DFT results

We ran r2SCAN+rVV10 on tetragonal ZrBaN₂ [P4/nmm] and found that its static ε_r is 28.